Relaxed structures from a DFT study of P on Ga's site at the Ga core of the 90° Shockley partial in GaAs (F-43m)

They can include metastable forms and reference structures, such as a clean host or a free molecule. Learned potentials proposed many of the starting structures, and made any amorphous part.

The defect in the dipole's cell (As288Ga287P), relaxed in r2SCAN:
576
Lattice="19.6274 -19.6999 0.0151 21.968 19.6999 -0.0305 0 0 16.0337" pbc="T T T"
As 20.428 -16.826 0.015
Ga 22.719 -15.997 0.019
As 15.677 -13.528 0.01
As 22.619 -13.54 0.011
Ga 17.999 -12.705 0.012
Ga 24.9 -12.679 0.007
As 10.981 -10.244 0.02
Ga 20.288 -9.432 0.002
Ga 29.504 -6.203 0.016
Ga 8.606 -6.096 0.014
As 29.562 -3.745 0.007
As 8.526 -3.635 0.017
Ga 3.81 -2.867 0.018
Ga 1.107 0.415 0.028
As 35.442 2.827 0.003
As 7.614 2.879 0.003
Ga 16.611 3.633 -0.009
Ga 23.471 3.709 -0.013
Ga 37.753 3.713 -0.011
As 16.664 6.098 0.001
As 30.601 6.11 0.027
As 23.58 6.164 -0.006
Ga 18.968 6.943 -0.009
Ga 25.911 6.98 0
Ga 32.938 6.966 -0.002
As 12.131 9.401 -0.012
As 19.004 9.401 0
As 25.949 9.442 -0.003
Ga 14.428 10.194 0.023
Ga 21.304 10.245 -0.009
Ga 28.275 10.271 0.009
As 21.272 12.705 -0.011
As 28.255 12.737 -0.006
Ga 16.686 13.457 -0.012
Ga 23.577 13.537 -0.012
As 23.471 15.994 -0.02
Ga 18.848 16.796 -0.021
As 3.451 -0.416 0.092
Ga 7.966 0.404 0.093
As 14.252 2.883 0.102
Ga 30.586 3.624 0.08
As 14.404 12.633 0.063
Ga 31.873 -3.02 0.207
P 13.641 0.642 0.455
As 32.431 -0.63 0.711
Ga 11.539 0.738 1.587
As 34.722 -0.62 1.741
Ga 12.175 -6.048 1.942
As 12.216 -3.561 1.858
Ga 14.631 -2.782 1.914
As 28.797 -0.473 1.947
Ga 17.447 0.443 1.933
Ga 24.331 0.426 1.924
As 16.979 -16.816 2.013
Ga 19.283 -15.984 2.019
As 19.167 -13.532 2.012
As 26.037 -13.503 1.999
Ga 14.47 -12.738 2.015
Ga 21.473 -12.714 2.013
As 14.465 -10.254 2.006
As 21.438 -10.26 2.003
As 28.3 -10.251 1.993
Ga 30.612 -9.513 2.002
Ga 9.816 -9.384 2.028
Ga 16.799 -9.424 2.008
Ga 23.74 -9.433 2.006
As 30.605 -7.085 2.005
As 16.84 -6.953 2.001
As 23.77 -6.981 1.997
As 9.825 -6.891 2.016
Ga 19.18 -6.15 1.999
Ga 26.074 -6.171 1.997
As 5.029 -3.665 2.029
As 19.309 -3.692 1.997
As 26.17 -3.715 1.99
Ga 35.107 -3.039 2.003
Ga 21.646 -2.859 1.988
Ga 28.475 -2.93 2.009
As 21.975 -0.412 1.966
As 15.072 -0.304 2.032
Ga 39.272 0.431 1.974
As 4.231 2.87 2.01
As 17.711 2.876 2.014
As 24.636 2.874 1.98
As 10.888 3.048 1.974
Ga 34.153 3.578 2.006
Ga 20.024 3.699 1.991
Ga 27.009 3.671 1.994
Ga 6.482 3.758 1.981
As 27.087 6.141 1.998
As 34.1 6.079 1.993
As 20.118 6.15 1.999
As 13.257 6.254 2.019
Ga 29.435 6.948 2.038
Ga 8.69 7.021 1.96
Ga 15.571 6.967 2.007
Ga 22.429 6.987 1.996
As 15.579 9.404 2.021
As 22.467 9.443 1.998
As 29.462 9.435 2.013
Ga 17.867 10.231 2.004
Ga 24.784 10.273 1.998
As 17.829 12.679 2.003
As 24.761 12.734 1.995
Ga 20.113 13.518 1.994
Ga 27.081 13.574 2
As 20.003 15.973 1.983
Ga 22.283 16.814 1.982
As 21.957 19.271 1.991
Ga 32.891 -6.311 2.109
Ga 7.352 -2.782 2.063
Ga 4.655 0.423 2.078
As 31.709 2.774 2.131
Ga 13.159 3.844 2.058
As 32.859 -3.881 2.228
As 7.046 -0.328 2.226
Ga 31.046 0.395 2.442
As 11.733 -0.376 3.774
Ga 11.166 -2.777 3.934
As 38.076 -0.431 3.916
Ga 27.657 0.401 3.908
Ga 35.693 0.415 3.878
As 20.434 -16.825 4.022
Ga 22.725 -15.996 4.031
As 15.674 -13.54 4.014
As 22.615 -13.546 4.019
Ga 17.997 -12.716 4.013
Ga 24.904 -12.72 4.019
As 10.981 -10.256 4.025
As 17.97 -10.256 4.004
As 24.863 -10.275 4.009
Ga 27.156 -9.473 4.003
Ga 13.305 -9.381 4.003
Ga 20.291 -9.441 4.006
As 20.33 -6.984 3.996
As 27.159 -7.041 4.002
As 13.321 -6.89 3.98
Ga 29.469 -6.332 4.009
Ga 22.643 -6.155 3.998
Ga 15.672 -6.08 3.988
Ga 8.669 -6.006 4.03
As 29.467 -3.917 3.996
As 36.236 -3.772 4.029
As 22.765 -3.7 3.988
As 15.756 -3.596 3.978
As 8.685 -3.499 4.039
Ga 3.785 -2.876 4.022
Ga 25.079 -2.875 3.99
Ga 18.151 -2.847 3.987
As 3.445 -0.421 4.029
As 18.454 -0.401 3.999
As 25.355 -0.422 3.961
Ga 1.127 0.42 4
Ga 20.832 0.418 3.978
As 28.149 2.828 4.021
As 14.265 2.887 4.006
As 21.145 2.867 3.992
As 35.413 2.858 3.994
As 7.543 3.002 4.023
Ga 16.567 3.688 4.015
Ga 23.481 3.7 3.987
Ga 37.751 3.701 3.979
Ga 9.798 3.86 4.011
As 16.674 6.138 4.016
As 23.589 6.162 3.994
As 9.823 6.276 3.976
Ga 32.939 6.949 4.007
Ga 12.123 7.028 4.026
Ga 18.977 6.958 4.006
Ga 25.921 6.988 3.998
As 19.007 9.41 4.005
As 12.123 9.451 4.017
As 25.965 9.457 3.999
Ga 14.438 10.186 4.036
Ga 21.305 10.249 4.003
Ga 28.297 10.301 4.009
As 21.27 12.704 3.999
As 28.302 12.785 4
Ga 16.687 13.477 4.016
Ga 23.571 13.532 3.996
As 23.456 15.986 3.988
Ga 18.85 16.816 3.979
Ga 14.023 0.427 4.112
Ga 30.569 3.612 4.127
As 30.595 6.1 4.07
As 14.422 12.616 4.074
Ga 31.681 -3.045 4.229
Ga 8.065 0.618 4.328
As 31.175 -0.644 4.745
Ga 10.277 0.617 5.423
As 28.869 -0.617 5.768
As 34.785 -0.48 5.929
Ga 39.249 0.419 5.932
As 10.924 2.944 5.945
As 16.955 -16.825 6.018
Ga 19.267 -15.998 6.024
As 19.158 -13.543 6.02
As 26.034 -13.5 6.042
Ga 14.507 -12.699 6.018
Ga 21.466 -12.725 6.023
As 21.431 -10.271 6.013
As 14.483 -10.23 6.003
As 28.299 -10.241 6.016
Ga 30.605 -9.479 6.04
Ga 9.816 -9.392 6.03
Ga 16.813 -9.413 6
Ga 23.732 -9.445 6.011
As 30.603 -7.051 6.04
As 23.759 -6.996 6.004
As 9.826 -6.901 6.031
As 16.848 -6.949 5.979
Ga 26.062 -6.2 6.007
Ga 12.174 -6.055 6.011
Ga 19.186 -6.15 5.993
As 26.134 -3.755 6.001
As 4.995 -3.7 6.021
As 19.313 -3.694 5.978
As 12.225 -3.569 6.016
Ga 28.432 -3.019 5.98
Ga 21.65 -2.863 5.987
Ga 35.079 -2.945 6.016
Ga 7.3 -2.811 6.028
Ga 14.637 -2.783 6.038
As 21.968 -0.415 5.973
Ga 17.326 0.416 6.042
Ga 24.295 0.438 5.974
As 4.216 2.875 6.031
As 17.692 2.861 6.011
As 24.617 2.882 5.998
Ga 13.215 3.735 6.018
Ga 20.011 3.686 5.997
Ga 26.975 3.699 5.996
Ga 34.231 3.691 6.037
As 20.12 6.144 6.007
As 13.248 6.177 6.011
As 27.073 6.161 6.01
As 34.153 6.155 6.01
Ga 8.69 7.027 5.997
Ga 15.551 6.96 6.024
Ga 22.432 6.975 6.001
Ga 29.418 6.974 6.045
As 15.572 9.4 6.04
As 22.466 9.433 6.004
As 29.454 9.451 6.021
Ga 17.867 10.219 6.011
Ga 24.781 10.257 6.004
As 17.838 12.665 6.008
As 24.748 12.716 5.999
Ga 20.115 13.528 6.001
Ga 27.064 13.546 6
As 20.005 15.986 5.989
Ga 22.287 16.825 5.992
As 21.975 19.285 5.972
Ga 32.9 -6.294 6.09
As 6.741 -0.403 6.124
Ga 4.462 0.413 6.073
As 31.906 2.821 6.147
Ga 6.475 3.759 6.051
As 32.868 -3.86 6.166
As 14.938 -0.336 6.209
Ga 32.553 0.436 6.447
As 10.185 -0.385 7.705
Ga 10.815 -2.775 7.929
As 25.509 -0.42 7.912
Ga 27.897 0.419 7.882
Ga 35.932 0.39 7.887
As 20.421 -16.826 8.035
Ga 22.71 -15.996 8.042
As 15.676 -13.53 8.027
As 22.616 -13.539 8.032
Ga 17.999 -12.709 8.023
Ga 24.897 -12.679 8.033
As 10.979 -10.249 8.038
As 17.967 -10.25 8.009
As 24.874 -10.235 8.022
Ga 13.314 -9.414 8.014
Ga 20.288 -9.437 8.013
Ga 27.175 -9.426 8.018
As 20.326 -6.98 8.001
As 27.199 -6.982 8.018
As 13.357 -6.943 7.99
Ga 22.642 -6.153 8.005
Ga 29.505 -6.204 8.04
Ga 8.595 -6.115 8.037
Ga 15.708 -6.146 7.998
As 36.228 -3.797 8.003
As 8.502 -3.659 8.042
As 15.839 -3.693 7.98
As 22.768 -3.694 7.993
As 29.562 -3.747 8.026
Ga 3.807 -2.866 8.038
Ga 18.198 -2.873 7.992
Ga 25.086 -2.86 7.996
As 18.553 -0.43 7.97
As 38.229 -0.437 7.972
Ga 1.102 0.415 8.048
Ga 20.869 0.419 7.973
As 35.442 2.826 8.02
As 7.62 2.877 8.023
As 21.143 2.869 8.002
As 28.183 2.859 7.979
As 14.355 3.002 8.031
Ga 16.64 3.746 8.02
Ga 23.473 3.708 8.003
Ga 37.753 3.712 8.006
Ga 9.86 3.778 7.965
As 30.6 6.108 8.044
As 9.831 6.211 7.983
As 16.709 6.181 8.024
As 23.581 6.163 8.01
Ga 12.129 6.983 8.016
Ga 19.002 6.989 8.014
Ga 25.91 6.978 8.016
Ga 32.936 6.962 8.015
As 12.129 9.412 8.014
As 19.021 9.435 8.018
As 25.945 9.439 8.014
Ga 14.427 10.202 8.046
Ga 21.318 10.263 8.009
Ga 28.271 10.263 8.027
As 21.279 12.718 8.006
As 28.245 12.727 8.012
Ga 16.687 13.461 8.006
Ga 23.581 13.543 8.005
As 23.47 15.998 7.998
Ga 18.849 16.798 7.997
As 3.442 -0.416 8.113
Ga 7.891 0.394 8.113
Ga 30.583 3.621 8.096
As 14.403 12.64 8.084
Ga 31.871 -3.02 8.226
Ga 13.873 0.619 8.28
As 32.426 -0.629 8.73
Ga 11.649 0.608 9.37
As 34.721 -0.619 9.759
As 12.25 -3.562 9.873
Ga 24.354 0.427 9.922
As 10.969 2.933 9.941
As 16.976 -16.816 10.032
Ga 19.28 -15.983 10.039
As 19.164 -13.53 10.03
As 26.041 -13.51 10.02
Ga 14.468 -12.741 10.033
Ga 21.469 -12.713 10.031
As 14.465 -10.26 10.025
As 21.434 -10.258 10.021
As 28.301 -10.255 10.014
Ga 30.615 -9.521 10.034
Ga 9.817 -9.383 10.046
Ga 16.803 -9.441 10.018
Ga 23.735 -9.429 10.024
As 30.606 -7.091 10.03
As 16.849 -6.98 10.011
As 23.766 -6.977 10.014
As 9.831 -6.892 10.034
Ga 19.184 -6.163 10.007
Ga 26.069 -6.165 10.015
Ga 12.182 -6.043 9.96
As 5.024 -3.67 10.049
As 19.323 -3.708 9.999
As 26.164 -3.71 10.006
Ga 35.106 -3.038 10.023
Ga 21.655 -2.862 9.996
Ga 28.47 -2.928 10.024
Ga 14.703 -2.816 9.967
As 28.785 -0.47 9.957
As 15.238 -0.411 10.002
As 22.017 -0.417 9.954
Ga 17.527 0.401 10.003
Ga 39.274 0.431 9.996
As 4.23 2.87 10.029
As 17.72 2.861 10.017
As 24.641 2.876 9.996
Ga 34.151 3.576 10.024
Ga 6.485 3.747 10
Ga 20.021 3.694 10.012
Ga 27.009 3.677 10.009
Ga 13.214 3.814 10.017
As 27.088 6.145 10.015
As 34.098 6.076 10.011
As 13.269 6.231 10.034
As 20.128 6.15 10.015
Ga 8.695 7.016 9.98
Ga 15.573 6.978 10.03
Ga 22.434 6.987 10.016
As 15.58 9.413 10.043
As 22.47 9.445 10.016
As 29.463 9.436 10.03
Ga 17.869 10.237 10.024
Ga 24.785 10.272 10.017
As 17.831 12.684 10.022
As 24.76 12.733 10.013
Ga 20.115 13.521 10.013
Ga 27.078 13.57 10.021
As 20.004 15.975 10.001
Ga 22.284 16.816 10.001
As 21.961 19.273 10.015
Ga 32.89 -6.309 10.131
Ga 7.345 -2.794 10.091
Ga 4.642 0.422 10.103
As 31.705 2.773 10.149
Ga 29.435 6.949 10.055
As 32.855 -3.878 10.25
As 7.023 -0.343 10.256
Ga 31.032 0.396 10.459
As 11.812 -0.356 11.69
Ga 11.209 -2.736 11.94
As 38.075 -0.432 11.935
Ga 27.649 0.407 11.917
Ga 35.693 0.415 11.895
As 20.434 -16.824 12.041
Ga 22.725 -15.996 12.049
As 15.672 -13.54 12.033
As 22.613 -13.544 12.036
Ga 17.995 -12.715 12.033
Ga 24.903 -12.721 12.033
As 10.981 -10.256 12.043
As 17.968 -10.256 12.026
As 24.86 -10.274 12.026
Ga 27.153 -9.472 12.018
Ga 13.303 -9.379 12.021
Ga 20.287 -9.439 12.025
As 20.326 -6.982 12.016
As 27.154 -7.039 12.019
As 13.327 -6.891 11.999
Ga 29.465 -6.333 12.027
Ga 22.638 -6.151 12.016
Ga 15.69 -6.119 12.006
Ga 8.678 -5.993 12.046
As 29.459 -3.918 12.012
As 36.235 -3.775 12.047
As 15.807 -3.666 12
As 22.762 -3.695 12.007
Ga 3.786 -2.877 12.042
Ga 18.184 -2.864 11.996
Ga 25.075 -2.868 12.007
As 18.634 -0.435 11.988
As 25.351 -0.416 11.979
Ga 14.161 0.329 12.035
Ga 1.131 0.421 12.027
Ga 20.941 0.417 11.984
As 14.297 2.825 11.978
As 28.148 2.832 12.037
As 21.161 2.872 12.01
As 35.412 2.858 12.012
As 7.572 2.98 12.026
Ga 16.578 3.672 12.018
Ga 23.488 3.708 12.005
Ga 37.749 3.702 11.998
Ga 9.844 3.805 11.954
As 16.681 6.127 12.027
As 9.838 6.233 11.975
As 23.595 6.168 12.014
Ga 12.14 6.98 12.049
Ga 18.978 6.955 12.018
Ga 25.925 6.993 12.017
Ga 32.938 6.95 12.025
As 12.131 9.415 12.042
As 19.009 9.407 12.021
As 25.969 9.462 12.017
Ga 21.305 10.248 12.02
Ga 28.301 10.307 12.026
As 21.27 12.704 12.016
As 28.309 12.791 12.017
Ga 16.685 13.473 12.035
Ga 23.572 13.532 12.014
As 23.456 15.986 12.007
Ga 18.849 16.814 11.998
As 8.709 -3.487 12.052
As 3.451 -0.422 12.061
Ga 30.568 3.614 12.145
As 30.595 6.101 12.087
Ga 14.435 10.179 12.058
As 14.42 12.61 12.095
Ga 31.671 -3.046 12.251
Ga 8.097 0.592 12.336
As 31.159 -0.641 12.774
Ga 10.347 0.595 13.38
As 28.856 -0.619 13.776
As 34.78 -0.481 13.942
Ga 17.414 0.351 13.937
Ga 39.248 0.419 13.95
As 10.91 2.93 13.946
As 16.955 -16.825 14.036
Ga 19.268 -15.996 14.042
As 19.156 -13.54 14.04
Ga 14.506 -12.695 14.036
Ga 21.465 -12.722 14.041
As 21.428 -10.267 14.032
As 28.302 -10.253 14.021
As 14.483 -10.227 14.022
Ga 30.607 -9.488 14.05
Ga 9.821 -9.379 14.046
Ga 16.814 -9.414 14.027
Ga 23.729 -9.442 14.027
As 16.851 -6.955 14.014
As 23.754 -6.992 14.023
As 9.839 -6.886 14.045
Ga 26.057 -6.198 14.024
Ga 19.186 -6.147 14.018
Ga 12.186 -6.017 14.022
As 26.128 -3.753 14.02
As 5.004 -3.696 14.037
As 19.318 -3.692 14.01
As 12.27 -3.528 14.024
Ga 28.427 -3.023 13.997
Ga 21.653 -2.859 14.013
Ga 35.078 -2.947 14.032
Ga 7.314 -2.81 14.036
Ga 14.71 -2.719 13.999
As 21.995 -0.413 14.017
Ga 24.311 0.44 14.007
As 17.701 2.817 14.006
As 4.231 2.875 14.041
As 24.621 2.886 14.019
Ga 13.217 3.618 13.996
Ga 20.003 3.681 14.013
Ga 26.977 3.703 14.015
Ga 6.493 3.754 14.047
As 13.263 6.091 14.04
As 20.118 6.138 14.02
As 27.077 6.164 14.028
As 34.153 6.156 14.027
Ga 15.546 6.931 14.034
Ga 8.697 7.011 13.987
Ga 22.429 6.975 14.019
As 22.466 9.432 14.021
As 29.459 9.458 14.038
Ga 17.862 10.205 14.027
Ga 24.781 10.259 14.021
As 17.835 12.653 14.026
As 24.751 12.718 14.017
Ga 20.112 13.521 14.018
Ga 27.069 13.55 14.015
As 20.004 15.981 14.006
Ga 22.286 16.822 14.009
As 21.973 19.283 13.991
As 26.038 -13.505 14.05
As 30.602 -7.058 14.053
Ga 32.898 -6.296 14.106
As 15.097 -0.315 14.134
Ga 4.493 0.414 14.096
Ga 34.232 3.693 14.054
Ga 29.421 6.98 14.063
As 15.569 9.376 14.057
As 32.867 -3.862 14.182
As 6.783 -0.399 14.154
As 31.906 2.824 14.164
Ga 32.551 0.44 14.466
As 10.304 -0.317 15.747
Ga 10.841 -2.733 15.931
As 25.51 -0.419 15.948
Ga 27.903 0.418 15.914
Ga 35.929 0.39 15.9
As 17.967 -10.245 16.037
As 24.875 -10.236 16.033
Ga 13.314 -9.403 16.029
Ga 27.177 -9.433 16.025
As 20.324 -6.973 16.027
As 27.199 -6.986 16.029
As 13.355 -6.928 16.003
Ga 22.641 -6.15 16.028
Ga 15.702 -6.116 16.02
As 36.228 -3.8 16.017
As 15.826 -3.657 15.993
As 22.766 -3.691 16.021
Ga 18.191 -2.86 16.02
Ga 25.086 -2.86 16.02
As 18.536 -0.419 15.978
As 38.224 -0.439 15.986
Ga 20.855 0.417 16.004
As 21.141 2.868 16.018
As 28.186 2.859 15.996
Ga 9.838 3.799 15.956
As 9.828 6.224 15.99
Ga 12.133 6.969 16.013
